Computed values

At the DFT-LDA level, neutral Mo_Ta (next to 4 Mo and 4 Ta) in MoTa3 (Fm-3m) (32-atom cell, Ta-rich growth conditions) (remark: doubtful: it includes the strain energy of another functional's geometry) shows a formation energy of 0.18 eV.